First-principles data

the Σ75 (7-51)[11-2] symmetric tilt grain boundary in bcc W by r²SCAN => shortest W-W contact 2.43 angstrom